Computed values

Q: What does DFT (r2SCAN) give for tetragonal SrCaW<sub>2</sub>O<sub>8</sub> [I-4m2, No. 119]?
A: The rms displacement at 298 K (Sr, c) is 0.089 Å, the rms displacement at 298 K (Sr, perpendicular to c) is 0.103 Å, the rms displacement at 298 K (Ca, c) is 0.102 Å, the rms displacement at 298 K (Ca, perpendicular to c) is 0.109 Å, the rms displacement at 298 K (W, c) is 0.087 Å and the rms displacement at 298 K (W, perpendicular to c) is 0.097 Å.

Q: What does r2SCAN+rVV10 give for orthorhombic NaCdSb [Pnma, No. 62]?
A: The rms displacement at 298 K (Na, a) is 0.162 Å, the rms displacement at 298 K (Na, b) is 0.174 Å, the rms displacement at 298 K (Na, c) is 0.167 Å, the rms displacement at 298 K (Cd, a) is 0.155 Å, the rms displacement at 298 K (Cd, b) is 0.134 Å and the rms displacement at 298 K (Cd, c) is 0.133 Å.

Q: What does r2SCAN+U give for monoclinic Ba<sub>3</sub>Co<sub>2</sub>RuO<sub>9</sub> [Cm, No. 8]?
A: The rms displacement at 298 K (Ba, a) is 0.078 Å, the rms displacement at 298 K (Ba, b) is 0.078 Å, the rms displacement at 298 K (Ba, c) is 0.095 Å, the rms displacement at 298 K (Co, a) is 0.062 Å, the rms displacement at 298 K (Co, b) is 0.062 Å and the rms displacement at 298 K (Co, c) is 0.059 Å.

Task: estimate the r2SCAN+U result for Cu2NiO4 [C2/c].
Answer: rms displacement at 298 K (Cu, a) 0.066 Å, rms displacement at 298 K (Cu, b) 0.058 Å, rms displacement at 298 K (Cu, c) 0.066 Å, rms displacement at 298 K (Ni, a) 0.084 Å, rms displacement at 298 K (Ni, b) 0.079 Å and rms displacement at 298 K (Ni, c) 0.074 Å